Computed values

Within HSE06, on the structure from r²SCAN, B2HfO6Sr (R-3) is found to have an electronic contribution to the relative permittivity at the HSE06 level of 3.01.

Within HSE06, AlO6TeY (P-31c) is found to have a calculated minimum vertical gap between the valence and conduction bands of 5.76 eV.

Ga2MoRuSi2 (F222) was studied in r2SCAN, where its calculated density equals 7.88 g/cm³, its E_compound − E_competing phases equals 101 meV per atom and its cohesive energy E_c equals 4.85 eV atom⁻¹.

Within PBEsol, with HSE06's band energies, AuGaZr (F-43m) (carriers: holes) is found to have a hole mobility along the highest-mobility axis (full matrix elements) of 66 cm² V⁻¹ s⁻¹, a μ(m*_DOS/m_0)^(3/2) for holes of 260 cm² V⁻¹ s⁻¹, a hole transport relaxation time τ_h of 52 fs, a magnitude of the thermoelectric power α for hole doping of 10¹⁸ cm⁻³ within that model of 570 μV/K, an acoustic-phonon share of the inverse hole mobility 1/μ_h (nearest 5%) of 45 % and a hole density-of-states effective mass (HSE06 bands) of 2.52 m0.

BaCs4KNi6O12 (P-1) was studied in r²SCAN+U, where its calculated band-gap energy (incl. SOC) equals 0.93 eV.

Within r2SCAN, HfNbBi2 (Amm2) is found to have a phonon-limited electrical resistivity at 300 K in the lowest-resistivity direction of 85.65 μΩ·cm.

S5Sb2 (Ama2) was studied in DD-RSH-CAM with spin-orbit coupling, where its calculated excess of the smallest direct bandgap over the fundamental bandgap at the DD-RSH-CAM level equals 0.09 eV.

Ta2NbB3O12 (I41/amd) was studied in harmonic phonons in HSE06 (as a correction to r²SCAN's), where its lowest HSE06 optical phonon frequency at Γ (negative if imaginary) equals 122 cm^-1, its HSE06 highest zone-center phonon frequency without the non-analytical correction equals 1160 cm^-1, its lowest phonon frequency at cell-doubling wavevectors (HSE06, negative if imaginary) equals 88 cm^-1, its largest imaginary phonon frequency (HSE06, given as negative, 0 if none) equals 0 cm^-1, its maximum phonon frequency (HSE06) equals 1189 cm^-1 and its average phonon frequency (HSE06) equals 554 cm^-1.

orthorhombic CrVO4 (Cmcm) was studied in r2SCAN, where its compression modulus equals 109 GPa. Experiment gives it a bulk modulus of 63 GPa (CrVO4-type).

Within r²SCAN, on the structure from r²SCANh, CaLi2Sn2Te4 (R3m) is found to have an optical relative permittivity at the r²SCAN level of 12.16.

Within HSE06, AuLi2TaTe4 (Pma2) is found to have a calculated band gap of 1.84 eV.

Bi2CaO6 (P-31m) was studied in r2SCAN, where its calculated density equals 6.94 g/cm³, its E_compound − E_competing phases equals 28 meV per atom and its cohesive energy E_c equals 4.11 eV atom⁻¹.

Within perturbation theory (r²SCAN), HgIn2Te4 (R3) (temperature: 600, bands: hse06, carriers: holes, doping: 19) is found to have a high-frequency dielectric constant ε_∞ used in the AMSET calculation of 8.6.

Within a symmetry test for piezoelectricity, griceite (FLi) is found to have a maximum energy harvesting figure of merit e31,f²/ε of 0.0 GPa, a d_h of 0.0 pC/N, a maximum shear-mode piezoelectric charge coefficient of 0.0 pC/N and a k²_max (thickness-shear mode) of 0.0 %.

the Al2Co2Si(0001) surface (P-3m1) (no spin) was studied in r2SCAN, where its work function equals 4.41 eV.

Within r2SCAN, LaN2Ti (Pnma) is found to have a net spin moment of 0.00 μB/atom.